Computed values

Within HSEsol, a (100) thin film of Au2Ag3 (about 10 Å thick, with Cu for the outermost Ag) is found to have a calculated bandgap energy of 0.00 eV. Within DFT (PBEsol), the (100) surface plane of tetragonal ScCoBN [P4/nmm, tetragonal] (4.9 Å film) is found to have a calculated bandgap energy of 0.00 eV. Within DFT (r2SCAN), the (001) surface of CaV2O6 [C2/c] (5.6 Å film) is found to have a calculated bandgap energy of 3.09 eV. Within HISS, the (110) surface plane of cubic V3W [Fm-3m, cubic] (10.6 Å film) is found to have a calculated bandgap energy of 0.00 eV.